Computed values

We ran HISS on the O-Pt pair (O_i–Pt_Si) in diamond cubic elemental silicon (space group #227) (spin-polarized, total moment 1 μB at charge state +1 and 0 μB at charge state 0) (remark: from an extrapolated curve; such barriers missed their lab check, and real ones can be far lower) and found that its ΔEb for hole capture, q = 0 (classical, from potential energy curves along the configuration coordinate) is 0.00 eV.
When the Sc-O pair (Sc_Si–O_C) in 4H-carborundum (hk configuration, C(h) and Si(k) sites, total magnetic moment 0 μ_B for q = +1 and 1 μ_B for q = 0) is calculated with r2SCAN (remark: from an extrapolated curve; such barriers missed their lab check, and real ones can be far lower), the classical e⁻ capture barrier (CCD curve crossing, q_initial = +1) is 0.04 eV, the non-radiative electron-capture barrier by Marcus theory, starting from charge state +1 is 0.04 eV and the ΔEb for h⁺ capture (Marcus), initial charge state 0 is 0.34 eV.
We ran HISS on Ni on Al's site in alpha-Al2O3 (space group R-3c) (net spin 0 μB at charge +1 and 1 μB at charge 0) (remark: the carrier changes its orbital on the way; such barriers missed their lab check, and real ones can be far lower) and found that its ΔEb for hole capture, q = 0 (classical, from potential energy curves along the configuration coordinate) is 0.04 eV and its ΔEb for h⁺ capture (Marcus), initial charge state 0 is 0.03 eV.
When the H-W pair (H_i–W_Hf) in hafnium zirconate (space group #7) (total spin moment of 1 μB in the +2 charge state and 2 μB in the +1 charge state, with a metastable structure in the +1 charge state) is calculated with DD-r²SCAN (remark: the pair isn't bound at some charges; the host also self-traps holes; from an extrapolated curve; such barriers missed their lab check, and real ones can be far lower), the ΔEb for hole capture, q = +1 (classical, from potential energy curves along the configuration coordinate) is 1.92 eV.
We ran r2SCAN on an Ir dopant on a Zr site (Ir_Zr) in monoclinic zirconium oxide (space group #14) (spin-polarized, total moment 3 μB at charge state +2 and 2 μB at charge state +1) (remark: the spin is unsure; the carrier changes its orbital on the way; the host also self-traps holes; such barriers missed their lab check, and real ones can be far lower) and found that its ΔEb for hole capture, q = +1 (classical, from potential energy curves along the configuration coordinate) is 0.00 eV and its ΔEb for h⁺ capture (Marcus), initial charge state +1 is 0.00 eV.
When an Ag dopant on a Si site (Ag_Si) in alpha-quartz silicon(IV) oxide (spin-polarized, total moment 2 μB at charge state +1 and 1 μB at charge state 0) is calculated with HSE06 (remark: the same atoms are lower as another defect; a real capture probably passes through an excited state; such barriers missed their lab check, and real ones can be far lower), the ΔEb for hole capture, q = 0 (classical, from potential energy curves along the configuration coordinate) is 0.04 eV and the ΔEb for h⁺ capture (Marcus), initial charge state 0 is 0.03 eV.
We ran DD-r²SCAN on Ca on Hf's site next to a vacancy of O in monoclinic HfO2 (space group P21/c) (on the O site with 3 Hf neighbours at a mean 2.08 Å, net spin 1 μB at charge -1 and 0 μB at charge -2, in a metastable form at charge -2) (remark: such barriers missed their lab check, and real ones can be far lower) and found that its classical e⁻ capture barrier (CCD curve crossing, q_initial = -1) is 0.01 eV and its non-radiative electron-capture barrier by Marcus theory, starting from charge state -1 is 0.01 eV.
When a Sn dopant on a La site (Sn_La) in hexagonal lanthanum(III) oxide (total spin moment of 0 μB in the +1 charge state and 1 μB in the 0 charge state, with a metastable structure in the +1 charge state) is calculated with HSE06 (remark: one charge is never the lowest (negative U); the host also self-traps holes; such barriers missed their lab check, and real ones can be far lower), the ΔEb for hole capture, q = 0 (classical, from potential energy curves along the configuration coordinate) is 0.65 eV and the ΔEb for h⁺ capture (Marcus), initial charge state 0 is 0.38 eV.